Simulation summary

[LDA + Landauer transport] Co-doped Σ3 (111)[1-10] coherent twin grain boundary of fcc Rh, Rh-site substitution, solute areal density 1.33 nm⁻² (remark: the same calculation in r2SCAN missed its lab check on pure metals' clean boundaries; what a magnetic solute adds depends strongly on the functional; may not be converged): spin-resolved specific resistance (spin up) = 0.244 fΩ m², spin-down RA product = 0.181 fΩ m²
[optB88-vdW//rev-vdW-DF2] adsorbed Si3H8 on the silicon-terminated (10-12) surface of TaSi2 already bearing 7.9 CH3 per square nanometer, lateral cell area: 1.53 nm² (remark: the same calculation in rev-vdW-DF2 missed its lab check on clean surfaces; the surface itself rearranges; the layer rearranges into a lower form than its reference; an adsorbed state may be short-lived; it may split as it lands; the layer has a lower arrangement that the search missed): adsorption energy E_ads (negative = bound) = -0.55 eV